Computed values

rhombohedral Al5In2P3As4 (#160), point defect Sb_As (site 3 of 4), 1 out of 12; HSE12s; calculated largest gap near E_F: 1.868 eV; calculated gap between the highest occupied and lowest unoccupied levels: 1.868 eV
orthorhombic Hg4CdSSe4 (#22); r2SCAN; calculated gap between the highest occupied and lowest unoccupied levels: 0.000 eV